r2SCAN predicts that the (010) facet of barium zinc tin oxide Ba₆ZnSnO₂ [Pmma] has a ΔE_H* (r2SCAN) of -0.98 eV, a *NH₂ adsorption energy ΔE from r2SCAN of -1.35 eV and a r2SCAN adsorption energy of H relative to that of NH₂ of 0.37 eV.

r2SCAN predicts that the (102) facet of Fe-Co compound Fe₃Co [P4/mmm] has a ΔE_H* (r2SCAN) of -0.74 eV, a ΔE_N* (r2SCAN) of -0.96 eV and a r²SCAN adsorption energy difference ΔE_H* − ΔE_N* of 0.22 eV.

r2SCAN gives the (001) surface of Sc4Hf7N12 [C2/m] (slab: large) a ΔE_H* (r2SCAN) of 0.01 eV.

r2SCAN gives the (001) facet of Y-Hf-Sn compound YHfSn [P4/nmm] a ΔE_H* (r2SCAN) of -0.05 eV.

r2SCAN gives Sc2Zr3N5 [I4/mmm] (slab: large) a ΔE_H* (r2SCAN) of -0.24 eV.

r2SCAN predicts that the (0001) facet of Ni₃Ir₂Zn₄GeSb [P3m1] has a ΔE_H* (r2SCAN) of -0.17 eV, a *CO adsorption energy ΔE from r2SCAN of -1.05 eV and a r2SCAN adsorption energy of H relative to that of CO of 0.88 eV.

r2SCAN predicts that the (110) facet of Ni₅Zn₂B₂As [P4/mbm] (slab: large) has a ΔE_H* (r2SCAN) of -0.21 eV, a *CO adsorption energy ΔE from r2SCAN of -1.24 eV and a r2SCAN adsorption energy of H relative to that of CO of 1.04 eV.

r2SCAN gives the (100) facet of Ti₈C₇N [Fm3̄m] (slab: large) a ΔE_H* (r2SCAN) of -0.36 eV.

r2SCAN predicts that the (001) facet of VGeSi [P4/nmm] (slab: large) has a ΔE_H* (r2SCAN) of -0.26 eV, a ΔE_Cl* (r2SCAN) of -1.06 eV and a r²SCAN adsorption energy difference ΔE_H* − ΔE_Cl* of 0.80 eV.

r2SCAN gives the (0001) facet of NaLuPt₆Ag₂B₂ [P6/mmm] (slab: large) a ΔE_H* (r2SCAN) of -0.39 eV, a ΔE_S* (r2SCAN) of -1.27 eV and a r²SCAN adsorption energy difference ΔE_H* − ΔE_S* of 0.88 eV.

r2SCAN predicts that the (111) surface of MnFe6B2 [Immm] has a ΔE_H* (r2SCAN) of -0.81 eV.

r2SCAN predicts that the copper silicide Cu₅Si [P2₁] has a ΔE_H* (r2SCAN) of -0.49 eV.